DFT results

Compound; Symmetry; Case; Functional; Remark; Result
Mg-Al compound Mg7Al; P-6m2, hexagonal; Vac_Al×, 48-atom cell, Al-rich; LAK; doubtful: it includes the strain energy of another functional's geometry; formation energy 0.55 eV
Au5Cd8; I-43m; Zn substituting for Au (13-fold site), 1 in 10; PET-OMAD-S (machine-learned potential); -; substitution energy 0.32 eV
wurtzite SiGe; P63mc, hexagonal; In_Si, 1 in 18; PBEsol; -; substitution energy 0.73 eV
scandium gallium aluminum sulfide ScGaAl2S6; R3, rhombohedral; Pb_Al (site 2 of 2), 1 in 6; PBE; -; "lattice constant a 6.279 Å; lattice constant c 17.82 Å; mean distance from the doped site to its 6 nearest neighbours 2.974 Å; change in volume per atom 7.764 %"
Al2NP; P3m1, trigonal; Cd_Al (4-fold site), 5.56% Cd; r²SCAN0; doubtful; "net spin moment of the cell 0.003 μB; largest spin moment on one atom 0.001 μB"
FeAl2O4; Fd-3m; neutral O vacancy, 28-atom cell; PBEsol; -; "net spin moment of the cell 0.392 μB; largest spin moment on one atom 3.168 μB"
aluminum indium tungsten oxide AlIn5WO12; P1, triclinic; -; TPSS; doubtful; hole mass (harmonic mean over directions) 2.953 m_e
antifluorite rubidium selenide; -; (111) surface plane, 4.6 Å film; PBE; -; electron affinity 1.37 eV